First-principles data

crystal, space group, theory, result
Ta2Te4Ti, C2/m, DFT (r2SCAN), 3d-projected electron count per Ti site in the occupied bands 2.9; Ti 3d-band center vs. EF (occupied states) -1.58 eV; 5d-projected electron count per Ta site in the occupied bands 4.1; Ta 5d-band center vs. EF (occupied states) -2.46 eV; 5s-projected electron count per Te site in the occupied bands 1.7; Te 5s-band center vs. EF (occupied states) -11.97 eV
C20H12N2O2, P-1, r2SCAN+rVV10, 2p-projected electron count per C site in the occupied bands 2.6; occupied C 2p band center relative to the valence band maximum -5.54 eV; 1s-projected electron count per H site in the occupied bands 0.7; occupied H 1s band center relative to the valence band maximum -6.77 eV; 2p-projected electron count per O site in the occupied bands 4.7; occupied O 2p band center relative to the valence band maximum -3.66 eV
TlBeMnS3, Cmcm, DFT (r2SCAN), 6s-projected electron count per Tl site in the occupied bands 1.8; occupied Tl 6s band center relative to the valence band maximum -4.65 eV; 6p-projected electron count per Tl site in the occupied bands 0.8; 3d-projected electron count per Mn site in the occupied bands 5.2; occupied Mn 3d band center relative to the valence band maximum -3.09 eV; 3p-projected electron count per S site in the occupied bands 4.7
CeCr2B6, Immm, DFT (r2SCAN), 5d-projected electron count per Ce site in the occupied bands 2.2; Ce 5d-band center vs. EF (occupied states) -3.89 eV; 4f-projected electron count per Ce site in the occupied bands 1.1; Ce 4f-band center vs. EF (occupied states) -0.81 eV; 3d-projected electron count per Cr site in the occupied bands 5.1; Cr 3d-band center vs. EF (occupied states) -2.78 eV
PSnTe3, Pc, r2SCAN+rVV10, 5s-projected electron count per Sn site in the occupied bands 1.9; occupied Sn 5s band center relative to the valence band maximum -5.79 eV; 5p-projected electron count per Sn site in the occupied bands 1.9; occupied Sn 5p band center relative to the valence band maximum -3.27 eV; 3p-projected electron count per P site in the occupied bands 3.2; occupied P 3p band center relative to the valence band maximum -5.73 eV
BiO9Pu2Rb3, C2, r2SCAN+U, 6d-projected electron count per Pu site in the occupied bands 1.7; occupied Pu 6d band center relative to the valence band maximum -3.53 eV; 5f-projected electron count per Pu site in the occupied bands 4.8; occupied Pu 5f band center relative to the valence band maximum -2.08 eV; 2p-projected electron count per O site in the occupied bands 4.7; occupied O 2p band center relative to the valence band maximum -2.46 eV
Co3Ni4V, I4/mmm, DFT (r2SCAN), 3d-projected electron count per V site in the occupied bands 4.0; V 3d-band center vs. EF (occupied states) -2.84 eV; 3d-projected electron count per Co site in the occupied bands 7.7; Co 3d-band center vs. EF (occupied states) -2.90 eV; 3d-projected electron count per Ni site in the occupied bands 8.8; Ni 3d-band center vs. EF (occupied states) -2.49 eV
InGa2Se4, P-42m, r2SCAN+rVV10, 4p-projected electron count per Se site in the occupied bands 4.4; Se 4p-band center vs. EF (occupied states) -4.63 eV
C16H12I2N4, P21/c, r2SCAN+rVV10, 2p-projected electron count per C site in the occupied bands 2.8; occupied C 2p band center relative to the valence band maximum -5.17 eV; 1s-projected electron count per H site in the occupied bands 0.7; occupied H 1s band center relative to the valence band maximum -6.26 eV; 2p-projected electron count per N site in the occupied bands 3.4; occupied N 2p band center relative to the valence band maximum -4.38 eV
Ga2Pd6Sc, C2/m, DFT (r2SCAN), 3d-projected electron count per Sc site in the occupied bands 1.7; Sc 3d-band center vs. EF (occupied states) -2.89 eV; 4d-projected electron count per Pd site in the occupied bands 9.3; Pd 4d-band center vs. EF (occupied states) -3.04 eV; 4s-projected electron count per Ga site in the occupied bands 1.2; Ga 4s-band center vs. EF (occupied states) -7.19 eV
CrFeMg14O16, Pmmm, r2SCAN+U, 3d-projected electron count per Fe site in the occupied bands 6.2; occupied Fe 3d band center relative to the valence band maximum -5.45 eV; 3d-projected electron count per Cr site in the occupied bands 4.5; occupied Cr 3d band center relative to the valence band maximum -2.68 eV; 2p-projected electron count per O site in the occupied bands 5.5; occupied O 2p band center relative to the valence band maximum -5.76 eV
Al12RuY4, Im-3m, DFT (r2SCAN), 4d-projected electron count per Y site in the occupied bands 2.5; Y 4d-band center vs. EF (occupied states) -2.31 eV; 4d-projected electron count per Ru site in the occupied bands 7.8; Ru 4d-band center vs. EF (occupied states) -2.36 eV; 3p-projected electron count per Al site in the occupied bands 2.1; Al 3p-band center vs. EF (occupied states) -3.05 eV
Ba3O24Sr5Ti8, P4/mmm, DFT (r2SCAN), 5p-projected electron count per Ba site in the occupied bands 5.9; occupied Ba 5p band center relative to the valence band maximum -10.13 eV; 3d-projected electron count per Ti site in the occupied bands 2.0; occupied Ti 3d band center relative to the valence band maximum -3.24 eV; 2p-projected electron count per O site in the occupied bands 5.1; occupied O 2p band center relative to the valence band maximum -2.19 eV
C8H2O4Br4, C2/m, r2SCAN+rVV10, 2p-projected electron count per C site in the occupied bands 2.3; occupied C 2p band center relative to the valence band maximum -5.39 eV; 1s-projected electron count per H site in the occupied bands 0.4; occupied H 1s band center relative to the valence band maximum -8.74 eV; 2p-projected electron count per O site in the occupied bands 4.6; occupied O 2p band center relative to the valence band maximum -4.56 eV
LaP2Rh5Sb, P4/mmm, DFT (r2SCAN), 5s-projected electron count per Sb site in the occupied bands 1.5; Sb 5s-band center vs. EF (occupied states) -10.76 eV; 5p-projected electron count per Sb site in the occupied bands 3.2; Sb 5p-band center vs. EF (occupied states) -4.64 eV; 3p-projected electron count per P site in the occupied bands 3.4; P 3p-band center vs. EF (occupied states) -4.97 eV
Br4I2MnTl2, C2/m, r2SCAN+U+rVV10, 6s-projected electron count per Tl site in the occupied bands 2.0; Tl 6s-band center vs. EF (occupied states) -4.09 eV; 6p-projected electron count per Tl site in the occupied bands 0.8; 3d-projected electron count per Mn site in the occupied bands 5.2; Mn 3d-band center vs. EF (occupied states) -4.22 eV; 5p-projected electron count per I site in the occupied bands 5.2